Q: What does GGA-PBE give for hafnium carbide(0001) (P63/mmc) (11.6-Å-thick slab)?
A: The electron affinity is 3.57 eV.

Q: What does revPBE+D3 give for Cd2PCl(11-20) (R3m) (4.3-Å-thick slab)?
A: The electron affinity is 3.46 eV.

Task: estimate the vdW-DF result for ordered Ga0.5Al0.5N(11-20) (P3m1) (9.4-Å-thick slab).
Answer: electron affinity 3.39 eV

Q: What does GGA-PBEsol give for LaTeF(100) (P4/nmm) (8.5-Å-thick slab)?
A: The electron affinity is 3.53 eV.

Q: What does GGA-PBEsol give for ordered Ge0.5Si0.5O2(001) (P21) (7.0-Å-thick slab)?
A: The electron affinity is 5.13 eV.

Q: What does PBE0+D4 give for HgZn2Mg3O6(100) (C2) (9.8-Å-thick slab)?
A: The electron affinity is 3.77 eV.

Task: estimate the rSCAN result for a (11-20) thin film of ordered Cd0.5Hg0.5S (thickness of about 8 Å, with substitution of the outermost S by Te).
Answer: electron affinity 3.96 eV

Task: estimate the GGA-PBE result for a neutral vacant sulfur site (VS) (next to 5 Bi and 1 Sb) in a sheet of Bi3SbS3Te3 (simulation box of 20 atoms) (remark: doubtful).
Answer: electron affinity 4.47 eV